Compound	System	Theory	Remark	Result
hydroxylated MgO(111) surface with 13.1 bridging OH groups per nm²	Al atom (bonded to 3 C, and to O of the surface) of intact adsorbed AlMe3, surface coverage 1.09 nm⁻²	r2SCAN ΔSCF on r2SCAN+rVV10 geometries	its lab check passed, but had no case like this; its calibration, in a metal, may not carry over	Al 2p3/2 XPS peak position on a binding-energy scale zeroed at the adsorbate-free surface's vacuum level and calibrated with one measured line 75.54 eV
am-HfO2 with 6.7 F per nm² of surface	reaction Hf* + F* + SiI4(g) → HfI* + SiFI3(g) at a top Hf atom (originally bonded to 5 F and 1 O), surface unit cell of 1.19 nm²	RPBE//r2SCAN+rVV10	not checked against measurements; one patch of a glass that a learned potential made; the surface is metastable, as it has a lower form	ligand-uptake reaction energy 0.04 eV